{"formula": "CaNi4Ge6", "sg": "I-42m", "case": "(1 0 0) facet, 9.4 Å thick film", "xc": "HSE06", "remark": "doubtful: it includes the strain energy of another functional's geometry", "E_surf [J/m2]": 1.16}
{"formula": "WRu2Ga", "sg": "P4/mmm", "case": "(110) surface, 6.3 Å film", "xc": "LDA", "remark": "doubtful: it includes the strain energy of another functional's geometry", "E_surf [J/m2]": 2.63}
{"formula": "Mg6AuGa", "sg": "I4/mmm", "case": "(100) surface, 7.4 Å film", "xc": "r2SCAN", "E_surf [J/m2]": 0.68}
{"formula": "CaGeO3", "sg": "C2/c", "case": "(0 0 1) facet, 10.7 Å thick film", "xc": "LDA", "remark": "doubtful: it includes the strain energy of another functional's geometry", "E_surf [J/m2]": 0.94}
{"formula": "V2Se3", "sg": "Cm", "case": "(0 1 0) facet, 20.6 Å thick film", "xc": "BEEF-vdW", "remark": "doubtful: it includes the strain energy of another functional's geometry", "E_surf [J/m2]": 0.21}
{"formula": "Pd5Te", "sg": "Cmmm", "case": "(0 1 0) facet, 11.5 Å thick film", "xc": "r2SCAN", "E_surf [J/m2]": 1.59}
{"formula": "Zr2AsN", "sg": "P4/mmm", "case": "(1 1 0) facet, 5.0 Å thick film", "xc": "PET-OMat-S (machine-learned potential)", "E_surf [J/m2]": -0.07}
{"formula": "Hf4AlC2Se", "sg": "P-6m2", "case": "(11-20) facet, 6.6 Å thick film", "xc": "r2SCAN", "E_surf [J/m2]": 2.21}
{"formula": "Hf3ZrC2Sn2", "sg": "P3m1", "case": "(11-20) facet, 5.0 Å thick film", "xc": "PBEsol", "E_surf [J/m2]": 2.24}
{"formula": "perovskite SrHfS3", "sg": "Pnma", "case": "(1 0 0) facet, 10.6 Å thick film", "xc": "PET-OMat-S+D3(BJ) (machine-learned potential)", "E_surf [J/m2]": 0.82}
{"formula": "Ba4Bi2O", "sg": "I4mm", "case": "(1 0 0) facet, 13.0 Å thick film", "xc": "PBEsol+D3(BJ)", "remark": "doubtful: it includes the strain energy of another functional's geometry", "E_surf [J/m2]": 0.92}
{"formula": "Sc3NiZn2", "sg": "Cmmm", "case": "(0 1 0) facet, 13.7 Å thick film", "xc": "PBEsol", "E_surf [J/m2]": 1.48}
{"formula": "Ti4MoC4", "sg": "I4/m", "case": "(0 0 1) facet, 8.6 Å thick film", "xc": "PET-OMAD-S (machine-learned potential)", "E_surf [J/m2]": 1.92}
{"formula": "BaCa", "sg": "P4/nmm", "case": "(100) surface, 9.3 Å film", "xc": "HSE06", "remark": "doubtful: it includes the strain energy of another functional's geometry", "E_surf [J/m2]": 0.38}
{"formula": "Cu2InFeSe4", "sg": "I-42m", "case": "(100) surface, 11.3 Å film", "xc": "r2SCAN", "E_surf [J/m2]": 0.71}
{"formula": "Ta5NbW6", "sg": "Immm", "case": "(001) surface, 6.8 Å film", "xc": "PET-MAD-S 1.6 (machine-learned potential)", "E_surf [J/m2]": 3.08}